According to r2SCAN ΔSCF on r2SCAN+rVV10 geometries, a surface Ti atom (bonded to 5 O, and to O of the adsorbate; 1.5 Å below the adsorbate-free surface's top heavy atom) beside intact adsorbed BuPO3H2 on hydroxylated (001) face of anatase-phase TiO₂ bearing 4.7 terminal OH groups per square nanometer (at a coverage of 0.78/nm²) (remark: its lab check passed, but had no case like this; the real surface's full reconstruction is left out; its calibration, in a metal, may not carry over; less sure for a transition metal in a compound) has a core-level Ti 2p3/2 binding energy (from the vacuum level of the adsorbate-free surface, calibrated to one measured line) of 463.64 eV.
According to PBEsol ΔSCF on r2SCAN+rVV10 geometries, a surface Ti atom (bonded to 8 Si, and to N of the adsorbate; 0.1 Å above the adsorbate-free surface's top heavy atom; one of 2 alike) beside intact adsorbed HfCp(NMe2)3 on bare (001) surface of C54-TiSi₂ (at a coverage of 0.64/nm²) (remark: its lab check passed, but had no case like this; the thin slab distorts; the surface is metastable, as it has a lower form; partly dissociated, with a bond stretched by over 18%; its calibration, in a metal, may not carry over; at best metastable, as a reacted form is lower) has a core-level Ti 2p3/2 binding energy (from the Fermi level, calibrated to one measured line) of 454.04 eV.